Q: What does PBEsol give for BaZrO3 (perovskite, 8 f.u.) with W-for-Zr substitution (×1) and Ba vacancy (×1) (lowest-energy configuration found, zero stress, space group R3m, pseudocubic axes with a ≤ b ≤ c) (remark: not checked against measurements; includes local shifts around the defects)?
A: The average a-axis polar displacement of zirconium atoms is 0.039 Å, the mean polar off-centring of zirconium along the b axis is 0.039 Å, the mean Zr polar displacement along the c axis is 0.039 Å and the polarization estimated from nominal ionic charges is 9.9 μC cm⁻².

Task: estimate the PBEsol result for perovskite SrZrO3 with 1 La and 1 K for Sr per 8 formula units (Pm-symmetry configuration, lowest in energy of those found, stress σ = 0, pseudocubic directions with c ≥ b ≥ a) (remark: not checked against measurements; includes local shifts around the defects).
Answer: average a-axis polar displacement of zirconium atoms 0.000 Å, mean polar off-centring of zirconium along the b axis 0.011 Å and mean Zr polar displacement along the c axis 0.021 Å